{"compound": "WNi5Al4", "space_group": "P4/mmm", "system": "+3% (001) biaxial strain", "method": "PET-MAD-S 1.6 (machine-learned potential)", "energy relative to the unstrained structure [meV atom⁻¹]": 11.34, "average in-plane normal stress (+ tensile, − compressive) [GPa]": 5.195}